Computed values

HfTaW6S12Se4 (space group Imm2)
functional: r2SCAN+D3(BJ)
cell volume per atom: 19 Å³/atom

ScBi₃Sb₂S₉ (space group P3m1)
functional: rev-vdW-DF2
cell volume per atom: 25 Å³/atom

Sr₄Hg₅La (space group P4/mmm)
functional: SOGGA
cell volume per atom: 29 Å³/atom

Ta₃TiW₂Pt₂ (space group I4mm)
functional: r2SCAN
cell volume per atom: 16 Å³/atom

ThCr2Si2-type BaRu₂As₂
functional: LDA
cell volume per atom: 20 Å³/atom

OsNi₆Cu (space group P4/mmm)
functional: r2SCAN
cell volume per atom: 11 Å³/atom

Zn₄Se₃S (space group P-43m)
functional: PBEsol
cell volume per atom: 22 Å³/atom

Sr₄In₄AsP₃ (space group Pm)
functional: PET-OMAD-S (machine-learned potential)
cell volume per atom: 27 Å³/atom

Pt₃SSe₅ (space group P31m), +1.5% uniaxial strain along [11-20]
functional: vdW-DF3-opt1
cell volume per atom: 20 Å³/atom

Ta3PtS4Te4 (space group R3m)
functional: PBEsol
cell volume per atom: 23 Å³/atom

Ta₆WMo (space group Cmmm)
functional: r2SCAN
cell volume per atom: 17 Å³/atom

SrGeH₆ (space group Fm-3m)
functional: PBEsol+D3(BJ)-ATM
cell volume per atom: 16 Å³/atom